Simulation summary

HSE06+D3 predicts that trigonal SiP2O6F2 (P-3, No. 147) (under biaxial strain of -0.75% in the (0001) plane) (remark: doubtful) has a hole effective mass (harmonic mean over directions) of 2.639 m0.

HSE06+D3(BJ) gives C7H5Cl2NO2 (P-1) (on the lattice of C7H5Br2NO2) (remark: doubtful) a hole effective mass (harmonic mean over directions) of 3.760 m0.

HSE06 predicts that monoclinic Cs3Tl2GaO6 (C2/m, No. 12) (under biaxial strain of +0.75% in the (010) plane) (remark: doubtful) has a hole effective mass (harmonic mean over directions) of 2.053 m0.

GGA-PBEsol gives orthorhombic ordered Rb0.25K1.75O (Imm2, No. 44) (remark: doubtful) a hole effective mass (harmonic mean over directions) of 2.929 m0.

LDA gives orthorhombic AgHgSI (Pmma, No. 51) (under biaxial strain of +0.8% in the (001) plane) a hole effective mass (harmonic mean over directions) of 1.209 m0.

r²SCAN gives rhombohedral ordered Cd0.4Zn0.6S0.6Te0.4 (R3m, No. 160) a hole effective mass (harmonic mean over directions) of 0.296 m0.

LDA (VWN) gives CdPbSSe (R3m) a hole effective mass (harmonic mean over directions) of 0.426 m0.

r²SCAN predicts that orthorhombic Ba4YSbO8 (Cmmm, No. 65) has a hole effective mass (harmonic mean over directions) of 3.146 m0.